1. monoclinic HfO2, Si-Sn pair (SiHf–SnHf), charge -2, C1 symmetry, local vibrational mode: the 3rd highest of 3: r2SCAN (remark: its lab check passed, but had no case like this; the structure may be metastable in r2SCAN; may lie within the host's longitudinal optical band) harmonic vibrational wavenumber 838 cm⁻¹, harmonic frequency with the defect's ²⁸Si replaced by ³⁰Si 831 cm⁻¹
2. clean Si(111)-2×2 with adatoms, band of the antisymmetric Sn-H stretch of SnH3 bonded to Si (2 modes per cell) at the reacting site after the step SnH4(g) → SnH3* + H* (at an adatom and the nearest rest atom (bare Si and bare Si)), A_cell = 1.5 nm²: r2SCAN+rVV10 (remark: the product may have lower forms) ω_harm (intensity-weighted mean) 1905 cm⁻¹, anharmonic wavenumber estimated from a Morse potential 1840 cm⁻¹, harmonic wavenumber after deuteration (H → D) 1354 cm⁻¹
3. alpha-quartz SiO2 (P3221), C on O's site next to Sn on Si's site, charge -1, C1 symmetry, local vibrational mode: the only one, mainly a stretch of Si-C, in a phonon gap: r2SCAN (remark: its lab check passed, but had no case like this) harmonic vibrational wavenumber 951 cm⁻¹, harmonic LVM frequency (defect carbon as ¹³C instead of ¹²C) 926 cm⁻¹, harmonic wavenumber for ²⁸Si → ³⁰Si substitution at a site 1.78 Å from the C atom of the defect 944 cm⁻¹
4. β-Si3N4, P-H pair (P_Si–H_i), charge -2, C1 symmetry, local vibrational mode: the 2nd highest of 2, a bend or wag of H across its bond to N: r2SCAN harmonic vibrational wavenumber 1217 cm⁻¹, harmonic frequency ω with nitrogen-15 substituted for one nitrogen-14 atom at a distance of 1.02 Å from the defect's hydrogen 1206 cm⁻¹
5. α-Al2O3 (R-3c), Hf on Al's site next to interstitial H, charge -1, C1 but nearly C3 symmetry, local vibrational mode: the 2nd highest of 3: RPBE at r2SCAN's lattice harmonic vibrational wavenumber 1162 cm⁻¹